Calculations on Zr₄RhAl (I422) with DFT (r2SCAN) yield a colour CIELAB (L*) of 79, a colour CIELAB (a*) of 3, a colour CIELAB (b*) of 0.00 and a colour CIELAB (C*) of 3.
Calculations on Y₆Ge₂TeSe₃ (C2/m) with r²SCAN+rVV10 yield a colour CIELAB (L*) of 63, a colour CIELAB (a*) of 2, a colour CIELAB (b*) of 0.00 and a colour CIELAB (C*) of 2.